DFT results

We ran r2SCAN on the (110) surface plane of CuZnAs [F-43m] (8.1 Å film) and found that its electronic density of states near the Fermi level (within about 0.2 eV) is 0.161 states/eV per atom.
When the (110) surface of Rh4Pt5Zn [P4/mmm] (7.7 Å film) is calculated with PBEsol, the electronic density of states near the Fermi level (within about 0.2 eV) is 1.539 states/eV per atom.
We ran PBEsol on the (010) surface plane of MnFe3PtNi3 [Imm2] (9.0 Å film) and found that its electronic density of states near the Fermi level (within about 0.2 eV) is 1.054 states/eV per atom, its spin polarization near EF is -33.34 % and its highest spin magnetic moment among all atomic sites is 3.825 μ_B.
When the (10-10) surface plane of Ca2MgIn6 [P-3m1] (11.1 Å film) is calculated with rev-vdW-DF2 (remark: doubtful), the electronic density of states near the Fermi level (within about 0.2 eV) is 0.405 states/eV per atom.
When the (100) surface plane of CoCu4Al5 [C2/m] (10.0 Å film) is calculated with HSE06 (remark: doubtful), the electronic density of states near the Fermi level (within about 0.2 eV) is 0.324 states/eV per atom.
When the (110) surface plane of RhAg3Zn4 [P4/mmm] (6.5 Å film) is calculated with PBEsol (remark: doubtful), the electronic density of states near the Fermi level (within about 0.2 eV) is 0.340 states/eV per atom.
When a (10-10) surface slab of MoPd5 (about 8 Å thick ({11-20} on the underlying hexagonal axes), with Pt for the outermost Pd) is calculated with r2SCAN, the electronic density of states near the Fermi level (within about 0.2 eV) is 1.057 states/eV per atom.
When the (010) surface plane of Sc5ZrRh6 [Cmmm] (6.7 Å film) is calculated with HSE06, the electronic density of states near the Fermi level (within about 0.2 eV) is 0.544 states/eV per atom.